Computed values

Q: What does HSE06, as a correction to r²SCAN give for a (101) slab of hardystonite (Ca2ZnSi2O7)?
A: The electron affinity (EA) from the HSE06 hybrid functional is 1.53 eV and the HSE06 ionization potential is 7.45 eV.